Y2TaNbO8 (C2) | DFT (LDA) (remark: doubtful: it includes the strain energy of another functional's geometry) | ΔH_mix relative to YNbO4 (C2/c) and YTaO4 (C2/c): -0.102 meV atom⁻¹